Simulation summary

Task: estimate the rVV10 result for a substitutional Nb impurity at the Pt site in PtTe (platinum telluride) in No. 166 (1/14 substitution).
Answer: substitutional energy 0.30 eV

Q: What does DFT-r2SCAN give for a substitutional Ga impurity at the Zn site (6-fold site) in Sr-Zn compound SrZn₅ in No. 191 (1/30 substitution)?
A: The substitutional energy is -0.07 eV.

Task: estimate the DFT-PBEsol result for a substitutional Si impurity at the In site in InAsS in No. 11 (1/8 substitution).
Answer: substitutional energy 0.97 eV

Task: estimate the DFT-HSE06 result for a substitutional Cr atom in fcc Cu (1/27 substitution) (remark: doubtful: it includes the strain energy of another functional's geometry).
Answer: substitutional energy 0.45 eV

Task: estimate the PET-OMat-S (machine-learned potential) result for Pd substituting for Cr in C15 NbCr2 in Fd-3m (1 in 16).
Answer: substitutional energy 0.38 eV

Task: estimate the DFT (LDA) result for a substitutional Pb impurity at the Al site (site 3 of 4) in Ga₂Al₄P₅As in No. 8 (1/12 substitution) (remark: doubtful: it includes the strain energy of another functional's geometry).
Answer: substitutional energy 2.52 eV

Task: estimate the DFT-r2SCAN result for a substitutional C impurity at the S site in Y₈BTe₄S₃ in No. 166 (1/6 substitution).
Answer: substitutional energy 3.25 eV

Task: estimate the r2SCAN+rVV10 result for a substitutional Mn impurity at the Ti site in tetragonal PbTiO₃ in No. 99 (1/8 substitution).
Answer: substitutional energy 4.38 eV

Task: estimate the PET-MAD-S 1.6 (machine-learned potential) result for a substitutional La impurity at the Ba site (next to 5 Ba and 4 Ga) in Ba-Au-Ga compound Ba₄AuGa in No. 123 (1/16 substitution).
Answer: substitutional energy -0.01 eV

Q: What does LAK give for Si substituting for Al (next to 8 Ag and 4 Al) in Ag5Al3 in P-4m2 (1 in 12) (remark: doubtful: it includes the strain energy of another functional's geometry)?
A: The substitutional energy is 1.01 eV.

Task: estimate the DFT-r2SCAN result for a substitutional Cd impurity at the Pd site (next to 7 Ga, 1 Hf and 6 Pd) in Hf-Pd-Ga compound HfPd₃Ga₂ in No. 164 (1/18 substitution).
Answer: substitutional energy 1.43 eV

Q: What does DFT-HSE06 give for a substitutional Co impurity at the Pt site in Pt-Al compound PtAl₅ in No. 140 (1/4 substitution) (remark: doubtful: it includes the strain energy of another functional's geometry)?
A: The substitutional energy is 1.83 eV.

Task: estimate the DFT-HSE06 result for a substitutional Zn atom in body-centered cubic Au (1/54 substitution).
Answer: substitutional energy -0.56 eV

Task: estimate the MS1 result for a substitutional W impurity at the Mo site in Zr-Mo-Ag compound Zr₆MoAg in No. 12 (1/4 substitution) (remark: doubtful: it includes the strain energy of another functional's geometry).
Answer: substitutional energy 0.42 eV

Task: estimate the PET-OMat-S (machine-learned potential) result for a substitutional Bi impurity at the Si site in LaW₂Si₂C in No. 123 (1/8 substitution).
Answer: substitutional energy 2.33 eV

Q: What does SevenNet-0 (machine-learned potential) give for a substitutional Pd impurity at the Ge site in CuAl2-type FeGe₂ (1/16 substitution)?
A: The substitutional energy is -0.99 eV.

Task: estimate the DFT-HSE06 result for a substitutional Hg impurity at the Al site in sodalite-type Ca₄Al₆O₁₃ (1/12 substitution) (remark: doubtful: it includes the strain energy of another functional's geometry).
Answer: substitutional energy 10.59 eV

Task: estimate the AM05 result for a substitutional Ag impurity at the W site (15-fold site) in W₅Si₃ (tungsten silicide) in No. 15 (1/20 substitution) (remark: doubtful: it includes the strain energy of another functional's geometry).
Answer: substitutional energy 1.87 eV

Q: What does optB88-vdW give for a substitutional Pb impurity at the Ir site in L10 VIr in No. 123 (1/16 substitution) (remark: doubtful: it includes the strain energy of another functional's geometry)?
A: The substitutional energy is 2.76 eV.

Task: estimate the DFT-r2SCAN result for a substitutional Te impurity at the Sb site in ordered ScAs₀.₅Sb₀.₅ in No. 194 (1/8 substitution).
Answer: substitutional energy -0.95 eV

Task: estimate the DFT-PBEsol result for a substitutional Sb impurity at the Ta site (site 4 of 4) in a sheet of Ta₄WSe₁₀ (tantalum tungsten selenide) (1/8 substitution).
Answer: substitutional energy 3.18 eV

Task: estimate the DFT-HSE06 result for a substitutional Sn impurity at the Si site (4-fold site) in Mo₂CoNiSi₂ (molybdenum cobalt nickel silicide) in No. 160 (1/8 substitution) (remark: doubtful: it includes the strain energy of another functional's geometry).
Answer: substitutional energy 0.74 eV

Q: What does DFT-HSE06 give for Bi substituting for Te in CsLaTe2 in R-3m (1 in 14)?
A: The substitutional energy is 2.82 eV.

Q: What does DFT-HSE06 give for a substitutional Sn impurity at the Bi site in a sheet of Bi₂In₂Sb₂Te₉ (1/4 substitution) (remark: doubtful: it includes the strain energy of another functional's geometry)?
A: The substitutional energy is 0.31 eV.